Simulation summary

hydroxylated α-phase Al2O3(0001) at 15.3 bridging OH per nm², reaction O-H* + (O)2TaCl3* → (O)3TaCl2* + HCl (later ligand exchange; following O-H* + TaCl5 → O-TaCl4* + HCl and then O-H* + O-TaCl4* → (O)2TaCl3* + HCl; the grafted Ta is bonded to two O and one OH of the surface), lateral cell size 1.37 nm²
functional: transition-state theory on RPBE//r2SCAN+rVV10
remark: r2SCAN+rVV10 missed its lab check on barriers
decimal log of the per-second rate constant for surmounting the reaction barrier at 100 °C: 3.8
decimal log of the per-second rate constant for surmounting the reaction barrier at 200 °C: 5.8
decimal log of the per-second rate constant for surmounting the reaction barrier at 300 °C: 7.1
decimal log of the per-second rate constant for surmounting the reaction barrier at 400 °C: 8.0

β-Si3N4(0001) with 6.0 NH2 and 6.0 NH per nm², reaction N-H* + AlBr3 → N-AlBr2* + HBr (first ligand exchange), 1.50 nm² cell
functional: transition-state theory on RPBE//r2SCAN+rVV10
remark: r2SCAN+rVV10 missed its lab check on barriers; a higher saddle may lie on the way; the saddle may be that of another motion
log_10 k(100 °C) for barrier crossing by the adsorbed reactant (k in s⁻¹): -5.2
log_10 k(200 °C) for barrier crossing by the adsorbed reactant (k in s⁻¹): -1.2
log_10 k(300 °C) for barrier crossing by the adsorbed reactant (k in s⁻¹): 1.4
log_10 k(400 °C) for barrier crossing by the adsorbed reactant (k in s⁻¹): 3.2

alpha-cristobalite SiO2 (101) surface, single silanol coverage 4.9 /nm², reaction O-Ni(C5H5)* + N2H4 → O-Ni(NHNH2)* + CpH (co-reactant's ligand exchange; following O-H* + NiCp2 → O-Ni(C5H5)* + CpH; the grafted Ni is bonded to one O of the surface), lateral cell area of 1.63 nm²
functional: transition-state theory on HSE06-D3(BJ)//r2SCAN+rVV10
remark: r2SCAN+rVV10 missed its lab check on barriers; the products lie above the transition state
base-10 logarithm of the rate constant (s⁻¹) at 400 °C, with the adsorbed state as the initial state: 0.8

otherwise clean Ge(001)-2×1, reaction CH3* → CH2* + H* (decomposition of an adsorbed fragment; the group's H moves to a surface Ge atom that is bonded to its site, and its C atom bonds to a surface Ge atom that is bonded to its site) at neighbouring atoms of two dimers in one row (Ge-CH3 and Ge-H), 2.56 nm² cell
functional: transition-state theory on rev-vdW-DF2//r2SCAN+rVV10
remark: r2SCAN+rVV10 missed its lab check on barriers
log10 of k in 1/s for the activated step at a temperature of 300 °C: -2.4
log10 of k in 1/s for the activated step at a temperature of 400 °C: -0.1
log10 of k in 1/s for the activated step at a temperature of 500 °C: 1.5